With LDA (VWN), we obtain for tetragonal TeSe (No. 123) (remark: doubtful: it includes the strain energy of another functional's geometry) an energy of mixing from Te and Se in the Cmmm structure of -0.296 meV/atom.